{"formula": "hydroxylated m-ZrO2(-111) slab with 4.5 bridge-bonded OH per nm² of surface", "case": "C atom (in C9H17N2O3Zr; bonded to H, O and 2 C; one of 2 alike) of the adsorbed product of the step O-Zr(C5H5)(NMe2)2* + O3 → O-Zr(NMe2)2(C5H5O3)* (earlier: ZrCp(NMe2)3 binds at O-H and loses NMe2 as HNMe2), θ = 0.75 nm⁻²", "xc": "PBEsol ΔSCF on r²SCAN+rVV10 geometries", "remark": "its lab check passed, but had no case like this; the product may have lower forms", "C 1s binding energy (referenced to the vacuum level of the adsorbate-free surface, calibrated to one measured line) [eV]": 291.08}
{"formula": "HfO2(-111) (monoclinic, hydroxylated, 2.3 terminal OH nm⁻² + 2.3 bridging OH nm⁻²)", "case": "C atom (in C5H13O2Si; bonded to 2 H, C and Si) of the adsorbed product of the step O-H* + Si(nPr)(OMe)3 → O-Si(nPr)(OMe)2* + MeOH, θ = 0.76 nm⁻²", "xc": "PBEsol ΔSCF on r²SCAN+rVV10 geometries", "remark": "its lab check passed, but had no case like this; the product may have lower forms", "C 1s binding energy (referenced to the vacuum level of the adsorbate-free surface, calibrated to one measured line) [eV]": 288.90}
{"formula": "α-cristobalite SiO2(101) with 4.9 single silanols per nm²", "case": "C atom (in C6H17HfN2O; bonded to 2 H, N and C; one of 2 alike) of the adsorbed product of the step O-Hf(NEtMe)3* + H2O → O-Hf(NEtMe)2(OH)* + HNEtMe (earlier: Hf(NEtMe)4 binds at O-H and loses NEtMe as HNEtMe), coverage 0.61 per nm²", "xc": "HSE06 ΔSCF on r²SCAN+rVV10 geometries", "remark": "its lab check passed, but had no case like this; the product may have lower forms", "C 1s binding energy (referenced to the vacuum level of the adsorbate-free surface, calibrated to one measured line) [eV]": 290.62}
{"formula": "O-covered Ir(111) (0.25 ML, fcc sites, 2×2)", "case": "C atom (bonded to H, 2 C and Zr; one of 5 alike) of intact adsorbed ZrCp(NMe2)3, θ = 0.98 nm⁻²", "xc": "RPBE ΔSCF on r²SCAN+rVV10 geometries", "remark": "its lab check passed, but had no case like this", "C 1s XPS peak position on a Fermi-referenced binding-energy scale calibrated with one measured line [eV]": 284.46}